formula, symmetry, method, result
tetragonal Pt2Pd9Co, P4/mmm, DFT-r2SCAN, electronic DOS at the Fermi energy 1.06 per eV per atom
AgInAl4Te8, C2, r2SCAN+rVV10, calculated direct band gap with SOC 0.69 eV
CaPTe3, P21/c, r2SCAN+rVV10, calculated energy gap 1.36 eV
triclinic C6H18HgMnN4Sb2Se5, P-1, r2SCAN+rVV10, Hg–Se nearest-neighbor distance 2.61 Å
tetragonal PdCuTl2F6, I4/mmm, DFT-r2SCAN, mean atomic volume 14.9 A^3/atom
orthorhombic TaTlSe3, Pnma, r2SCAN+rVV10, Bader partial charge averaged over Tl sites 0.61 e; Bader partial charge averaged over Ta sites 1.91 e; Bader partial charge averaged over Se sites -0.84 e
orthorhombic RhOsLaB2, F222, DFT-r2SCAN, mean atomic volume 15.3 A^3/atom
Na2AgSbCl8, P2/m, r2SCAN+rVV10 shifted to the HSE06 gap, long-wavelength refractive index 1.89; high-frequency dielectric constant 3.58; optical constant n at 589 nm 1.85; long-wavelength birefringence 0.242; double refraction for 589 nm light 0.129; direct optical absorption onset E_onset at 1 μm⁻¹ 1.30 eV
α-MnTe, P63/mmc, r2SCAN+rVV10, m_e* 0.80 mₑ
monoclinic Bi2La6SbSe3, C2/m, r2SCAN+rVV10, bulk modulus B_0 64 GPa
orthorhombic Mo2O8P, P2_12_12_1, r2SCAN+U, elastic stiffness constant C44 72.9 GPa; elastic stiffness constant C66 81.0 GPa
orthorhombic Pt2Fe, Cmcm, DFT-r2SCAN, ρλ product along the least favorable axis 14.0 ×10⁻¹⁶ Ω m²; transport spin polarization 31 %